Task: estimate the r2SCAN+D3(BJ) result for the (110) surface of SrTl (Pm-3m) (8.5 Å film).
Answer: work function 3.23 eV

Q: What does optB88-vdW give for NiAu<sub>2</sub>Sb<sub>6</sub> (11-20) (P-31m) (13.6 Å thick)?
A: The work function is 4.68 eV.

Task: estimate the hybrid DFT (HSE06) result for Ru<sub>2</sub>Ni (001) (Cmcm) (4.2 Å thick).
Answer: work function 5.13 eV

Q: What does DFT (r2SCAN) give for Ta<sub>6</sub>VFe (100) (I4/mmm) (4.5 Å thick)?
A: The work function is 4.60 eV.

Q: What does HSEsol give for Ti<sub>2</sub>In<sub>5</sub> (100) (P4/mbm) (9.9 Å thick)?
A: The work function is 3.97 eV.

Q: What does r2SCAN+SOC give for AgZn<sub>4</sub> (001) (C2/m) (16.5 Å thick)?
A: The work function is 4.19 eV.

Task: estimate the DFT (PBEsol) result for the (110) surface of V3Rh2Pt (P4/mmm) (5.7 Å film).
Answer: work function 4.78 eV

Task: estimate the SG4 result for Sc<sub>4</sub>ZrPd<sub>5</sub> (101) (P4/mmm) (9.5 Å thick).
Answer: work function 3.58 eV

Q: What does r2SCAN+SOC give for In<sub>3</sub>Sb<sub>2</sub> (10-10) (P-3m1) (17.0 Å thick)?
A: The work function is 4.18 eV.

Task: estimate the DFT (r2SCAN) result for YbAu<sub>2</sub>Si<sub>2</sub> (100) (I4/mmm) (6.4 Å thick).
Answer: work function 4.38 eV

Q: What does AM05 give for a (110) thin film of SrCa<sub>2</sub>Al (thickness: approx. 8 Å, indexing: ordered cell, substitution: Sc for outermost Ca)?
A: The work function is 2.32 eV.

Q: What does DFT (PBEsol) give for LaCoZn (10-10) (P-62m) (12.1 Å thick)?
A: The work function is 2.77 eV.

Task: estimate the DFT (r2SCAN) result for a (110) thin film of Pd<sub>2</sub>AgSb (thickness: approx. 9 Å, indexing: ordered cell, substitution: Li for outermost Ag).
Answer: work function 4.13 eV

Task: estimate the DFT (r2SCAN) result for the (100) surface of Ag5Cu3 (C2/m) (4.5 Å film).
Answer: work function 4.22 eV

Q: What does DFT (PBEsol) give for Ag<sub>3</sub>CuAl<sub>3</sub> (110) (I4mm) (8.4 Å thick) (remark: doubtful: the k-mesh, or the interpolation on it, may be too coarse)?
A: The work function is 4.48 eV.

Task: estimate the HSE12 result for TiAgAl<sub>2</sub> (100) (I-4m2) (3.9 Å thick).
Answer: work function 3.79 eV

Q: What does DFT (PBEsol) give for the (010) surface of Pd5Sn (C2/m) (8.0 Å film)?
A: The work function is 4.93 eV.

Task: estimate the DFT (LDA) result for SrAu<sub>4</sub>ZnIn (100) (I-4m2) (7.1 Å thick).
Answer: work function 4.52 eV

Task: estimate the DFT (r2SCAN) result for the (11-20) surface of BaLaPd2Sb2 (P-3m1) (9.1 Å film).
Answer: work function 3.47 eV

Q: What does DFT (PBEsol) give for AgAuCuSn (001) (P2<sub>1</sub>/m) (10.4 Å thick)?
A: The work function is 4.51 eV.

Task: estimate the DFT (PBEsol) result for a 2D sheet of Nb<sub>3</sub>Se<sub>2</sub>.
Answer: work function 4.02 eV

Q: What does DFT (r2SCAN) give for Cr<sub>3</sub>NAs (100) (I4/mcm) (7.9 Å thick) (remark: doubtful: the cells may be in different spin or electronic states, so their differences needn't come from the stated change)?
A: The work function is 3.30 eV.

Task: estimate the DFT (r2SCAN) result for HfRu<sub>2</sub>Ge (110) (Fm-3m) (6.6 Å thick).
Answer: work function 4.23 eV

Task: estimate the DFT (r2SCAN) result for the (101) surface of Ti4TaCo5 (P4/mmm) (11.4 Å film).
Answer: work function 3.99 eV